Computed values

With PET-MAD-S 1.6 (machine-learned potential), we obtain for the (311) surface of cubic SrF2 (Fm-3m) (13.9 Å film) (remark: doubtful: the cell's symmetry or starting geometry may have kept it from a lower structure) a surface energy per unit area of 1.04 J m-2. When SrF2 (fluorite, Fm-3m) is measured, the surface energy is 0.356 J/m² (controlled cleavage).

With PET-MAD-S 1.6 (machine-learned potential), we obtain for Fe2P-type Pd<sub>2</sub>Ge(10-10) surface (film 11.6 angstroms in thickness) a surface energy per unit area of 1.39 J m-2.

Calculations on tetragonal hafnium oxide(100) surface (film 8.9 angstroms in thickness) with optB88-vdW (remark: doubtful: it includes the strain energy of another functional's geometry) yield a surface energy per unit area of 1.90 J m-2.

Calculations on YSc<sub>3</sub>In<sub>2</sub>N<sub>6</sub>(100) surface (C2/m) (film 9.8 angstroms in thickness) with PET-OMat-S (machine-learned potential) yield a surface energy per unit area of 1.92 J m-2.